DFT results

DFT-r2SCAN predicts that rhombohedral Sc3Fe7Cu2 [R-3m, rhombohedral] has a volume scaling exponent of the magnetic moment of 0.85 and a K of 118 GPa.

DFT-r2SCAN predicts that hexagonal InTa7O19 [P-6c2, hexagonal] has an energy separation between the two highest valence bands of 0.00 eV.